compound & case & theory & remark & initial-state O 1s core-level binding energy shift relative to the O average in the defect-free film [eV] & initial-state oxygen 1s core-electron binding energy minus that of the same atom without the defect [eV] \\
\hline
amorphous InGaZnO4 of low density (4.75 g/cm³) & O atom (bonded to 1 In, 1 Ga and 1 Zn; 2.34 Å from the defect) at interstitial H (charge -1; as a hydroxyl; nearest metals Zn at 2.3 Å, In at 2.6 Å, In at 2.7 Å, In at 2.8 Å and Ga at 2.9 Å) & r²SCAN & not checked against measurements; a learned potential made the glass; metals trap two of the electrons, and in HSE06 such forms are almost never as stable as charge +1; includes a lasting rearrangement of the glass; without the cell's charged background, about 0.2 eV higher per unit of positive charge; with the core hole its sign may differ & -0.16 & -0.07 \\